hexagonal lanthanum oxide, nearest-neighbor Si_La–V_O pair, charge +2, spin 1/2, on the O site with 6 La at a mean 2.73 Å, about Cs symmetry, nucleus: La with 7 O at 2.35 to 2.85 Å, 3.81 Å from the atom with the most spin, mean of 2 alike | HSE06 hybrid DFT (remark: the isotropic part lacks core polarization) | isotropic hyperfine constant a_iso of ¹³⁹La: 14.7 MHz | b(¹³⁹La) (A∥ = a_iso + 2b): 0.22 MHz